Computed values

[PBEsol+D3(BJ)-ATM] trigonal CaMg2Bi2 (P-3m1, trigonal): elastic Debye temperature = 227.2 K
[BLYP] rhombohedral CaZrSb2 (R-3m, rhombohedral): elastic Debye temperature = 249.9 K
[PBEsol] tetragonal InAlSb2 (P-4m2, tetragonal): elastic Debye temperature = 231.3 K
[PBEsol] tetragonal SnGeO4 (P-421m, tetragonal): elastic Debye temperature = 601.3 K
[r2SCAN+D3(BJ)] CuPt-ordered InGaSb2 (R3m) (remark: doubtful): elastic Debye temperature = 227.7 K
[PBE] trigonal Al3N2P (P3m1, trigonal): elastic Debye temperature = 641.6 K
[PET-OMat-S (machine-learned potential)] monoclinic Sn5GeSi2 (Cm, monoclinic): elastic Debye temperature = 251.0 K
[MACE-MPA-0 (machine-learned potential)] orthorhombic Al3BSb2As2 (Pmm2, orthorhombic): elastic Debye temperature = 289.6 K
[MACE-MPA-0 (machine-learned potential)] orthorhombic Ga3Al3NAs5 (Pmm2, orthorhombic): elastic Debye temperature = 315.5 K
[PBEsol] tetragonal InGa2B2N5 (I-4m2, tetragonal): elastic Debye temperature = 722.3 K
[PBEsol] rhombohedral Cd4ZnTe5 (R3m, rhombohedral): elastic Debye temperature = 172.8 K
[PBE+D4] Al4Sb3Bi (P-4m2): elastic Debye temperature = 264.6 K
[PBEsol] TiNbCN (P4/mmm): elastic Debye temperature = 824.3 K
[PBEsol] orthorhombic GaAlAsBi (I212121, orthorhombic), cell parameters taken from GaAlAsSb: elastic Debye temperature = 253.6 K
[PBE] Ni3Ga (Pm-3m): elastic Debye temperature = 433.5 K
[PET-MAD-S 1.6 (machine-learned potential)] CuAu-ordered GaAlAs2: elastic Debye temperature = 347.9 K